DFT results

| compound | symmetry | case | method | remark | ΔH_sol (elemental solute reference) [eV] |
|---|---|---|---|---|---|
| L12 Ni3Pt | Pm-3m | dilute Co solute | r²SCAN | it replaces Ni; with a chemical potential of -0.05 eV for the replaced atom | -0.13 |
| Au2Ba | No. 191 | lanthanum dissolved at low concentration | r²SCAN | it replaces Ba; with a chemical potential of -2.14 eV for the replaced atom | -1.94 |
| Ti7AlN8 | No. 225 | sulfur dissolved at low concentration | r²SCAN | it replaces N; with a chemical potential of -2.84 eV for the replaced atom | 0.36 |
| NiPtSi2 | P21/m | dilute As solute | r²SCAN | it replaces Si; with a chemical potential of -0.37 eV for the replaced atom | 0.46 |
| Co2B | No. 140 | zinc dissolved at low concentration | r²SCAN | it replaces Co; with a chemical potential of 0.0 eV for the replaced atom | 0.71 |
| ScB9N | No. 166 | dilute O(N) center | r²SCAN | with a chemical potential of -3.19 eV for the replaced atom | -3.29 |
| beta1-Cu3Al | Fm-3m | dilute Mg solute | r²SCAN | it replaces Al; with a chemical potential of -0.61 eV for the replaced atom | 0.05 |
| B20 CrSi | - | nickel dissolved at low concentration | r²SCAN | it replaces Cr; with a chemical potential of -0.15 eV for the replaced atom | -0.51 |
| cubic SiP2 | - | dilute B(P) center | r²SCAN | with a chemical potential of -0.07 eV for the replaced atom | 1.74 |
| W7Ti | No. 123 | palladium dissolved at low concentration | r²SCAN | it replaces W; with a chemical potential of -0.03 eV for the replaced atom | 1.07 |